{"formula": "tetragonal Mn6RhPt", "sg": "P4/mmm", "xc": "DFT (r2SCAN)", "manganese 3d density of states at the Fermi energy per eV per manganese atom": 0.34, "rhodium 4d density of states at the Fermi energy per eV per rhodium atom": 0.15, "platinum 5d density of states at the Fermi energy per eV per platinum atom": 0.085}
{"formula": "hexagonal Ba4Sr5", "sg": "P6_3/mcm", "xc": "DFT (r2SCAN)", "barium 5d density of states at the Fermi energy per eV per barium atom": 0.64, "strontium 4d density of states at the Fermi energy per eV per strontium atom": 0.54}